Calculated properties

* freestanding ZrO2 membrane with (111) faces and 5 cation layers, derived from the monoclinic P21/c polymorph, 5 H2O(ads) per side per cell, cell area 49 Å²: r2SCAN+rVV10 (remark: not checked against measurements) mean bond distance from surface O to its 3 nearest-neighbor cations 2.12 angstrom, avg. Bader charge of surface O (CN = 3) -1.31 e, mean bond distance from surface O to its 4 nearest-neighbor cations 2.19 angstrom, avg. Bader charge of surface O (CN = 4) -1.36 e, average bond length d_avg between surface OH and its 1 coordinating cation 2.17 angstrom, average Bader charge on surface OH species coordinated to 1 metal atom -0.69 e
* vacuum-separated Hf0.5Zr0.5O2 (001) slab containing 6 cation planes and constructed from the non-centrosymmetric orthorhombic structure (space group Pca2_1), polar axis along c, alternating Hf and Zr planes, 4 H2O adsorbed on each surface and 1 H⁺ transferred from the positive to the negative surface per 26 Å² cell: r2SCAN+rVV10 (remark: not checked against measurements) mean M–(μ_3-O) bond distance on the face with negative bound charge 2.11 angstrom, Bader charge averaged over O atoms bound to 3 cations on the face with negative polarization charge -1.33 e, mean bond distance to the cation for 1-coordinate OH on the negatively polarised face 2.18 angstrom, mean net charge from Bader analysis of OH with 1 cation neighbour on the polarisation's negative face -0.68 e, average M–(μ_2-OH) bond length at the P− surface 2.16 angstrom, mean Bader charge on OH bonded to 2 cations at the negative polar face -0.68 e
* a free-standing (101) film of 5 cation layers cut from tetragonal (P42/nmc) HfO2, indexed on a 3.6 × 3.6 × 5.2 Å cell, with 4 × (O added as a peroxide) on each face per 45 Å² cell: r2SCAN+rVV10 (remark: not checked against measurements; the film left that phase as it relaxed, and what it became depends on the search) mean M–(μ_3-O) bond distance on the face with the higher vacuum energy level 2.08 angstrom, average net Bader charge of O with 3 cation neighbors at the face with the higher E_vac -1.30 e, mean M–(μ_4-O) bond distance on the face with the higher vacuum energy level 2.17 angstrom, average net Bader charge of O with 4 cation neighbors at the face with the higher E_vac -1.32 e, mean bond length of peroxide O bound to 2 cations (at the face with the higher vacuum level) 2.20 Å, mean Bader charge of peroxide O bound to 2 cations (at the face with the higher vacuum level) -0.63 e